DFT results

Crystal & Case & Method & Remark & Ideal coercive field from the steepest point of the switching energy profile, forward [MV/cm] & Intrinsic coercive field for backward switching, from the steepest slope of the energy path [MV/cm] \\
\hline
polar orthorhombic (Pca21) HfO2 with N on 3.12% of the anion sites and compensating vacancies on 1.56% of the O sites & (001) film at 0% biaxial strain, Hf32O61N2 cell, uniform polarization reversal through the tetragonal structure & r2SCAN+rVV10 & this method missed its lab check; real films switch at far lower fields & 17.2 & 13.8 \\
polar Pca2₁ phase of Hf$_{0.5}$Zr$_{0.5}$O$_{2}$ with 6.25 cat.% Er and compensating vacancies on 1.56% of O sites & (001) film at +2% biaxial strain, one quasi-random Hf15Zr15Er2O63 cell, uniform polarization reversal with the polar and spacer layers swapping roles & r²SCAN & the same calculation in r2SCAN+rVV10 missed its lab check; probably an upper bound; real films switch at far lower fields & 24.4 & 19.6 \\
charge-compensated La/Sc co-doped polar orthorhombic ZrO$_{2}$ (Pca2_1) with La on 6.25% and Sc on 6.25% of cation sites and vacancies on 3.12% of O sites & stress-free, one quasi-random Zr28La2Sc2O62 cell, uniform polarization reversal with the polar and spacer layers swapping roles & r2SCAN+rVV10 & this method missed its lab check; a more distorted form of the stress-free polar phase is lower; includes an atom's hop to another site; real films switch at far lower fields & 6.3 & 5.6 \\
polar Pca2₁ phase of HfO$_{2}$ with 6.25 cat.% Er and compensating vacancies on 1.56% of O sites & (111) film at 0% biaxial strain, one quasi-random Hf30Er2O63 cell, uniform polarization reversal with the polar and spacer layers swapping roles & r2SCAN+rVV10 & this method missed its lab check; real films switch at far lower fields & 14.8 & 12.3 \\